surface reaction N₂H₄(ads) + Cl(ads) → NH₂NH(ads) + HCl(ads) on Rh(111) bearing 4.0 preadsorbed Cl per nm², 1.01 nm² cell / RPBE//rev-vdW-DF2 (remark: an adsorbed state may be short-lived) / reverse Ea relative to isolated adsorbed products 0.23 eV
a free-standing (111) film of 3 cation layers cut from polar orthorhombic (Pca21) ZrO2, polar axis c, with 4 H2O taken up on each face per 46 Å² cell / r2SCAN on r2SCAN+rVV10 geometries (remark: not checked against measurements; some molecules are loosely bound and turn easily; sensitive to the arrangement of H) / E_vac at the face with positive polarisation charge referenced to E_vac at the face with negative polarisation charge -0.50 eV
bare W(110) slab, reaction Hf(NMe2)4 → C8H23HfN4* + H* (by C-H scission; Hf(NMe2)4 = tetrakis(dimethylamido)hafnium) at a full inhibitor layer of CF3COOH (bound by CF3COOH → C2OF3* + O* + ½ H2; 3.4 per nm²), 1.48 nm² cell, gas at 10 Pa / transition-state theory on optB88-vdW//r2SCAN+rVV10 (remark: not checked against measurements; from a constrained structure, not a true saddle; with estimated vibrations) / log10 of the reaction probability per surface collision at 250 °C 0.0
1,3-cyclohexadiene adsorbed on Ru(10-11), 1.59 nm² cell, chd: 1,3-cyclohexadiene / rev-vdW-DF2 / electron work function at a surface coverage of 1.3 nm⁻² 3.96 eV / mean Bader charge per adsorbate at 1.3 per nm² -0.49 e / electron work function at a surface coverage of 1.9 nm⁻² 3.79 eV / mean Bader charge per adsorbate at 1.9 per nm² -0.47 e / electron work function at a surface coverage of 3.8 nm⁻² 3.48 eV / mean Bader charge per adsorbate at 3.8 per nm² -0.44 e
gaseous Zn(SiH3)2, name: bis(silyl)zinc / ωB97M-V//ωB97X-D3(BJ) / ΔE for cation relaxation from the neutral equilibrium structure -0.53 eV
amorphous InGaZnO₄, O atom (bonded to 2 Ga and 1 Zn; 2.51 Å from the defect) at an O vacancy holding one H (charge -1; as H on metal; the missing O was bonded to 2 Ga and 2 Zn; nearest metals Zn at 2.0 Å, Ga at 2.0 Å, Zn at 2.0 Å, Ga at 2.4 Å and Zn at 3.3 Å) / DFT-r2SCAN (remark: not checked against measurements; a learned potential made the glass; metals trap two of the electrons, and in HSE06 such forms are almost never as stable as charge +1; without the cell's charged background, about 0.2 eV higher per unit of positive charge; with the core hole its sign may differ) / initial-state O 1s core-level binding energy shift relative to the O average in the defect-free film -0.38 eV / change in the atom's initial-state O 1s binding energy on introducing the defect -0.29 eV
thermal ALD of Ir on Ir(111) from Ir(MeCp)(cod), then O2, then H2, doses: 10 Pa for 2 s then 100 Pa for 10 s then 100 Pa for 10 s, with 5 s purges, cod: 1,5-cyclooctadiene / a mean-field microkinetic model on RPBE//rev-vdW-DF2 (worse than guessing on published processes) (remark: this model missed its lab check; the model has no sink for the precursor's carbon, so any that stays limits growth; etching; that may be false, as this functional puts deposition too far uphill; etching may be this functional's error) / net Ir GPC at 100 °C -40 atoms/nm² / net Ir GPC at 200 °C -1300 atoms/nm² / net Ir GPC at 300 °C -12000 atoms/nm² / net Ir GPC at 400 °C -49000 atoms/nm²
SiHF adsorbate on IrSi(011) with Si termination, indexed with axes b < a < c / rev-vdW-DF2 (remark: this method missed its lab check) / E_f [HF(g)/SiH₄(g)/H₂(g) reference] -2.60 eV